{"compound": "a-SiO2 terminated by OH at an areal density of 4.1 nm⁻²", "system": "band of the symmetric Si-Cl stretch of Cl bonded to Si (mixed with the skeletal bend at Si bonded to two Cl, O and Si; Si-Si stretch of Si bonded to three Cl and Si; the lower in wavenumber of 2 such; one mode per cell) at the reacting site after the step O-H* + Si2Cl6 → O-Si(SiCl3)Cl2* + HCl (SiCl3 = trichlorosilyl), cell area 1.5 nm²", "method": "PBEsol", "remark": "not checked against measurements; one small patch, and a learned potential made the glass; the product may have lower forms; less sure, as it couples to atoms that were held; rough, from few k-points", "sum of the two in-plane components of the infrared intensity per cell [km/mol]": 84}
{"compound": "adsorbate-free Si(001)-(2x1)", "system": "band of the antisymmetric stretch of H bonded to Ge and Si (one mode per cell) at the reacting site after the step Ge2H6(g) → Ge2H5* + H* (at the two atoms of one dimer (bare Si and bare Ge)), cell area 2.4 nm²", "method": "PBEsol", "remark": "not checked against measurements; the product may have lower forms", "infrared intensity I⊥ (per cell, field perpendicular to the surface plane) [km/mol]": 99}